Computed values

Formula; Space group; System; Functional; Remark; Result
Sc3Hf2TaIr6; Cmmm, orthorhombic; -; optB88-vdW; -; DOS near E_F (about ±0.4 eV) 0.697 states/eV per atom
Cr5Al2CN2; R-3m, rhombohedral; spin-restricted; r²SCAN; -; "DOS near E_F (about ±0.4 eV) 1.071 states/eV per atom; energy difference ΔE relative to the ferromagnetically initialised solution 404.0 meV per Cr atom"
Ta3NbRu2; P1, triclinic; -; HISS; doubtful: the cells may differ in a second way, such as a distortion that only some of them made, so their differences needn't come from the stated change; DOS near E_F (about ±0.4 eV) 0.491 states/eV per atom
MnPd3Ni12; P4/mmm, tetragonal; -; HSE; -; "DOS near E_F (about ±0.4 eV) 0.367 states/eV per atom; degree of spin polarisation around E_F -38.44 %; highest spin magnetic moment among all atomic sites 3.908 μB"
LiGa3; Pm-3m, cubic; -; DFT-LDA; -; DOS near E_F (about ±0.4 eV) 0.291 states/eV per atom
Ta7Co6; R-3m; at 1.5 GPa; TM; -; DOS near E_F (about ±0.4 eV) 1.014 states/eV per atom
Ni4Cu5In3; P3m1; -; GGA-PBEsol; -; DOS near E_F (about ±0.4 eV) 0.508 states/eV per atom
AlBNP; P3m1; -; rVV10; -; DOS near E_F (about ±0.4 eV) 0.149 states/eV per atom
Sc4CSeS2; P-1, triclinic; +2.4% equibiaxial strain in (001); GGA-PBEsol; -; "DOS near E_F (about ±0.4 eV) 0.342 states/eV per atom; energy relative to the unstrained structure 12.27 meV per atom; avg. in-plane stress (+ = tension) 4.770 GPa"
WSn3S2Se6; P3m1; -; r2SCAN+rVV10; -; DOS near E_F (about ±0.4 eV) 0.187 states/eV per atom
K2HfTaO6; P4/mmm, tetragonal; P4/mmm-type order, 33% pairs of dissimilar atoms; SCAN+rVV10; -; DOS near E_F (about ±0.4 eV) 0.503 states/eV per atom
B5AlP5As; P3m1; -; DFT-LDA; -; DOS near E_F (about ±0.4 eV) 0.104 states/eV per atom
BaCa2CuSnSiO8; P3; -; GGA-PBEsol; -; "DOS near E_F (about ±0.4 eV) 0.200 states/eV per atom; degree of spin polarisation around E_F -91.18 %; highest spin magnetic moment among all atomic sites 0.644 μB"
PuCo3; R-3m, rhombohedral; +0.5% equibiaxial strain in (0001); GGA-PBEsol; doubtful; "DOS near E_F (about ±0.4 eV) 1.997 states/eV per atom; degree of spin polarisation around E_F 72.08 %; highest spin magnetic moment among all atomic sites 4.547 μB; energy relative to the unstrained structure 0.560 meV per atom; avg. in-plane stress (+ = tension) 1.352 GPa"
AlCoAg14; Cmmm, orthorhombic; -; DFT-LDA; -; "DOS near E_F (about ±0.4 eV) 0.482 states/eV per atom; degree of spin polarisation around E_F -43.59 %; highest spin magnetic moment among all atomic sites 1.645 μB"
Ru2Ni6Si3Ge; Pm, monoclinic; +1% equibiaxial strain in (100); v2-sregTM; -; DOS near E_F (about ±0.4 eV) 0.623 states/eV per atom